## rhenium (space group P6_3/mmc, no. 194), free-standing (0001) nanofilm (thickness 0.45 nm), 2 atomic layers, 300 K, current along [11-20]
PBEsol + non-self-consistent spin-orbit coupling on rescaled r2SCAN geometries results
remark: not checked against measurements
conductance per unit width in the ballistic limit (Fermi energy shifted by -0.2 eV): 7.24 G₀/nm
conductance per unit width in the ballistic limit (Fermi energy shifted by -0.1 eV): 7.05 G₀/nm
conductance per unit width in the ballistic limit (Fermi energy shifted by +0.1 eV): 8.73 G₀/nm
conductance per unit width in the ballistic limit (Fermi energy shifted by +0.2 eV): 8.01 G₀/nm